Calculated properties

Q: What does ωB97X-D3(BJ) give for the post-reactive complex for TaH<sub>2</sub>F<sub>3</sub> + AlH<sub>3</sub> → TaH<sub>3</sub>F<sub>2</sub> + AlH<sub>2</sub>F (ligand exchange, gas phase) (singlet)?
A: The separation of the aluminum and fluorine atoms between which the reaction forms a bond is 1.66 Å and the MBO(Al–F) for the bond formed during the reaction is 1.07.

Q: What does ωB97X-V give for the post-reactive complex for WH<sub>2</sub>(O)F<sub>2</sub> + AlH<sub>3</sub> → WH<sub>3</sub>(O)F + AlH<sub>2</sub>F (ligand exchange, gas phase) (singlet)?
A: The separation of the aluminum and fluorine atoms between which the reaction forms a bond is 1.65 Å and the MBO(Al–F) for the bond formed during the reaction is 1.10.

Task: estimate the ωB97X-D3(BJ) result for the gas-phase reaction Al(OH)<sub>2</sub>F + H<sub>2</sub>O → Al(OH)<sub>3</sub> + HF.
Answer: reacting Al-F bond length in reactant 1 1.65 Å, Mayer bond order (MBO) of the reactive Al–F bond in the first reactant 1.10, Hirshfeld partial charge on the Al atom of the first reactant 0.76 e, second reactant's reacting H–O bond length 0.96 Å and Mayer bond order in reactant 2 of the H–O bond involved in the reaction 1.00

Q: What does ωB97X-D3(BJ) give for the homogeneous gas reaction in which IrHF<sub>5</sub> and AlH<sub>3</sub> swap ligands to yield IrH<sub>2</sub>F<sub>4</sub> and AlH<sub>2</sub>F?
A: The length of the newly formed Al–F bond in the second product is 1.66 Å, the MBO of the newly formed Al–F bond in product 2 is 1.08 and the Hirshfeld partial charge q(Al) in the second product is 0.61 e.

Task: estimate the ωB97X-D3(BJ) result for the product complex for the gas-phase protonolysis reaction AlF<sub>3</sub> + HBr → AlBrF<sub>2</sub> + HF (singlet).
Answer: scissile Al–F bond distance 2.00 Å, Al–F Mayer BO (bond cleaved in the reaction) 0.40, scissile H–Br bond distance 3.87 Å, H–Br Mayer BO (bond cleaved in the reaction) 0.00, separation of the aluminum and bromine atoms between which the reaction forms a bond 2.23 Å and MBO(Al–Br) for the bond formed during the reaction 1.21

Q: What does ωB97X-D3(BJ) give for the post-reactive complex for In(CH<sub>3</sub>)F<sub>2</sub> + Al(CH<sub>3</sub>)<sub>3</sub> → In(CH<sub>3</sub>)<sub>2</sub>F + Al(CH<sub>3</sub>)<sub>2</sub>F (ligand exchange, gas phase) (singlet)?
A: The separation of the aluminum and fluorine atoms between which the reaction forms a bond is 1.80 Å and the MBO(Al–F) for the bond formed during the reaction is 0.66.

Q: What does ωB97X-D3(BJ) give for the reactant complex of the gas-phase ligand exchange ReF6 + Al(C2H5)3 → Re(C2H5)F5 + Al(C2H5)2F (doublet)?
A: The separation of the aluminum and fluorine atoms between which the reaction forms a bond is 2.20 Å and the MBO(Al–F) for the bond formed during the reaction is 0.15.

Task: estimate the ωB97X-D3(BJ) result for the gas-phase protolysis AlF3 + (CH3)3CNH2 → Al((CH3)3CNH)F2 + HF.
Answer: reacting Al-F bond length in reactant 1 1.64 Å, Mayer bond order (MBO) of the reactive Al–F bond in the first reactant 1.15, Hirshfeld partial charge on the Al atom of the first reactant 0.86 e, second reactant's reacting H–N bond length 1.02 Å and Mayer bond order in reactant 2 of the H–N bond involved in the reaction 0.99